Calculated properties

Compound & Symmetry & Functional & Result \\
\hline
Mo₂RuRh₃Si₂ & I4mm, #107 & DFT-r2SCAN & density of states N(E) averaged over approximately EF ± 0.4 eV 0.472 states/eV per atom; Γ-point frequency of the computational cell's topmost phonon branch 391.7 cm^-1 \\
CuAlSeS & Cc, #9 & SevenNet-0 (machine-learned potential) & formation enthalpy -0.73 eV/atom \\
IrAgCu₂ & P4/mmm, #123 & HISS & density of states N(E) averaged over approximately EF ± 0.2 eV 0.553 states/eV per atom; average Fermi velocity 5.437 10⁵ m/s; elastic stiffness constant C11 141.0 GPa; elastic stiffness constant C12 228.5 GPa; elastic stiffness constant C13 134.0 GPa; elastic stiffness constant C33 165.0 GPa \\
CaPb₂BrCl₅ & Cm, #8 & rVV10 & formation enthalpy -1.75 eV/atom \\